First-principles data

## BiCu$_2$SbS$_4$ in Pmn2$_1$, orthorhombic, (105) face
r2SCAN+D4 results
surface energy: 0.5 J/m²

## argutite (GeO$_2$), (100) face
band alignment in G0W0 (on r2SCAN's bands) results
ionisation energy by G0W0: 10.12 eV

## Nb$_2$SiSe$_4$Cl$_3$ in R3, rhombohedral, scheme: MBD-FI, parts: layers
the tool for HSE06 with many-body dispersion results
exfoliation energy in HSE06 without a dispersion term: -2.2 meV/Å²

## Ba$_3$Bi$_2$O in Cmcm, orthorhombic, (151) face
r2SCAN+rVV10 results
remark: perhaps lowered by a distortion
surface energy: 0.6 J/m²